DFT (PBEsol) run on CdCoFe14 (#65), (001) plane strained biaxially by +2.4% finished: net moment = 2.17 μB/atom
DFT (PBEsol) run on Al5Cr2V2 (#71), (001) plane strained biaxially by -1% finished: net moment = 0.19 μB/atom
mBEEF run on Re6Fe7 (#166) finished: net moment = 0.68 μB/atom
r2SCAN meta-GGA run on MnLi2SiSe4 (#82) finished: net moment = 0.00 μB/atom
DFT-LDA run on Al3VZr2 (#166), ferromagnetic configuration finished: net moment = 0.00 μB/atom
HSE06 hybrid DFT run on LaFeSe3 (Pnma), spins alternating (001) planes finished: net moment = 0.00 μB/atom
PBEsol+U run on MnO (manganous oxide) (#166), (0001) plane strained biaxially by -2.4% finished: net moment = 0.00 μB/atom
DFT (PBEsol) run on Al7CoTa2Ti2 (#44), (001) plane strained biaxially by -1.5% finished: net moment = 0.04 μB/atom
rev-vdW-DF2 run on MnSe (manganese monoselenide) (#164), (0001) plane strained biaxially by -2% finished: net moment = 0.00 μB/atom
r2SCAN meta-GGA run on Y3Ni2MnAl3 (P-62m) finished: net moment = 0.40 μB/atom
DFT (PBEsol) run on ZnFeLa2O6 (#148) finished: net moment = 0.20 μB/atom
r2SCAN meta-GGA run on FeNi3 (I4/mmm) finished: net moment = 1.27 μB/atom; vs observed: Fe0.25Ni0.75 (Pm-3m): saturation moment per atom 1.22 μB (single crystal, 300 K, atomically ordered, volume magnetization)
DFT (PBEsol) run on Sn4Fe3 (#12), under 4.5 GPa pressure finished: net moment = 0.00 μB/atom
HSE06 hybrid DFT run on GdKTe2 (#166), +0.5% [1-100] uniaxial strain finished: net moment = 1.75 μB/atom
HSE06 hybrid DFT run on CrS (chromous sulfide) (#194) (remark: not the ground state) finished: net moment = 1.68 μB/atom
DFT (PBEsol) run on RuCeSbO (#129), at the lattice parameters of CeRuAsO finished: net moment = 0.14 μB/atom